Simulation summary

## Fe-Co-Pt compound Fe3Co5Pt [Imm2, #44]
HSE06 results
remark: doubtful: it includes the strain energy of another functional's geometry
mixing enthalpy with respect to I4/mmm Co8Pt and I4/mmm Fe8Pt: -1.586 meV atom⁻¹